First-principles data

formula & space group & system & functional & remark & result \\
\hline
rhombohedral VMo$_2$CrO$_6$ & R3 & - & HSEsol & doubtful & calculated highest occupied to lowest unoccupied eigenvalue gap 0.195 eV; maximum site-projected spin moment 2.403 μ_B \\
RuLaBa2O6 & P-1, triclinic & iridium substitutional on ruthenium, site fraction 1/4 & HISS & not the ground state & calculated highest occupied to lowest unoccupied eigenvalue gap 2.140 eV; total spin moment m$_s$ of the cell 11 μ_B; maximum site-projected spin moment 2.010 μ_B \\
monoclinic Ge$_8$S$_3$SeTe$_4$ & Cm & Sb$_\text{Ge}$ center (site 6 of 8), dopant: Sb, 6.25% & DFT-LDA & - & calculated highest occupied to lowest unoccupied eigenvalue gap 0.000 eV \\
tetragonal MgAl$_2$O$_4$ & I4$_1$/amd & Cr$_\text{Mg}$ center, substitution level 1/4 & HSE & - & calculated highest occupied to lowest unoccupied eigenvalue gap 2.978 eV; total spin moment m$_s$ of the cell 4 μ_B; maximum site-projected spin moment 3.605 μ_B \\
rhombohedral Li$_2$MnTeO$_6$ & R3 & P$_\text{O}$ center (site 2 of 2), dopant: P, 8.33% & GGA-PBEsol & - & calculated highest occupied to lowest unoccupied eigenvalue gap 0.000 eV \\
monoclinic Ga$_5$AlN$_4$As$_2$ & Cm & neutral Va$_\text{Ga}$ center (site 5 of 5), 36-atom supercell & r²SCAN+rVV10 & - & calculated highest occupied to lowest unoccupied eigenvalue gap 0.000 eV \\
orthorhombic AgC$_6$F$_5$ & Cmcm & B$_\text{C}$ center (site 1 of 4), dopant: B, 8.33% & ωB97X & - & calculated highest occupied to lowest unoccupied eigenvalue gap 5.885 eV; total spin moment m$_s$ of the cell 1 μ_B; maximum site-projected spin moment 0.211 μ_B \\
monoclinic La$_2$W$_3$O$_{12}$ & C2/c & Ru$_\text{W}$ center (4-fold site), substitution level 1/6 & GGA-PBEsol & - & calculated highest occupied to lowest unoccupied eigenvalue gap 0.616 eV \\
Rb4KNaSb2 & P-6m2 & Sn substituting for Sb (next to 3 K and 8 Rb), 1 in 8 & r²SCAN & doubtful: the moment doesn't fit the electron count, so bands are partly filled on this k-mesh & calculated highest occupied to lowest unoccupied eigenvalue gap 0.000 eV \\
triclinic InGa$_3$Al$_3$Sb$_7$ & P1 & neutral Va$_\text{Ga}$ center (site 2 of 3), 28-atom supercell & GGA-PBEsol & - & calculated highest occupied to lowest unoccupied eigenvalue gap 0.000 eV \\
Mo3Pt2N & P4132 & W substituting for Mo, 1 in 12 & DFT-LDA & - & calculated highest occupied to lowest unoccupied eigenvalue gap 0.000 eV \\
In2SSeTe & - & Se_Te^0 defect in a sheet, supercell size: 35 atoms & GGA-PBEsol & - & calculated highest occupied to lowest unoccupied eigenvalue gap 0.000 eV \\